DFT results

formula & space group & method & formation energy from the elements [eV per atom] & lab value \\
\hline
thorium monoarsenide & Fm$\bar{3}$m & DFT (PBEsol) & -1.4 & - \\
IrTeBr & C2/m & optB86b-vdW & -0.2 & - \\
Pb$_{2}$CdGd$_{2}$ & P4/mbm & r2SCAN meta-GGA & -0.5 & - \\
CoFeCrSi & F$\bar{4}$3m & r2SCAN meta-GGA & -0.2 & - \\
sodium tetrathiotantalate & I$\bar{4}$3m & r²SCAN+rVV10 & -1.3 & - \\
Fe$_{2}$Ge & Pbcm & r2SCAN meta-GGA & 0.1 & - \\
NH4VHCl2 & P2_1/m & r²SCAN+rVV10 & -0.8 & - \\
NaBa2TcO6 & Fm-3m & r2SCAN meta-GGA & -2.4 & - \\
schreibersite (triiron phosphide) & - & r2SCAN meta-GGA & -0.3 & formation enthalpy -0.4252 eV/atom (298 K, relative to white phosphorus) \\
IrLi$_{4}$O$_{4}$ & Cm & r2SCAN meta-GGA & -1.5 & - \\
PtLu$_{2}$ & Pnma & r2SCAN meta-GGA & -1.1 & - \\
V$_{2}$Cu$_{5}$O$_{10}$ & C2/m & r2SCAN meta-GGA & -1.5 & - \\
Cd$_{6}$Bi$_{2}$O$_{9}$ & P2 & r2SCAN meta-GGA & -1.2 & - \\
Al$_{2}$TlAsO$_{6}$ & P$\bar{3}$ & r²SCAN+rVV10 & -2.2 & - \\
La2Cu2O5 & P4/mmm & r2SCAN meta-GGA & -2.3 & - \\
Nb$_{2}$LiS$_{4}$ & P$\bar{3}$m1 & r2SCAN meta-GGA & -1.4 & - \\
Ti$_{2}$Ac$_{2}$O$_{7}$ & Cmc2$_{1}$ & r2SCAN meta-GGA & -3.6 & - \\
tetragonal lanthanum niobate & - & DFT (PBE) & -3.2 & - \\
ZrPtSn & F-43m & r²SCAN+rVV10 & -1.2 & - \\
IrOsTb$_{5}$ & Cc & r2SCAN meta-GGA & -0.5 & - \\
Ba2PBr & R-3m & r²SCAN+rVV10 & -1.9 & - \\
CsCdScTe3 & Cmcm & r2SCAN meta-GGA & -1.2 & - \\
Ba4CrF10 & P-1 & r²SCAN+U & -3.9 & - \\
Mn$_{3}$Li$_{4}$O$_{7}$ & P1 & r2SCAN meta-GGA & -2.2 & - \\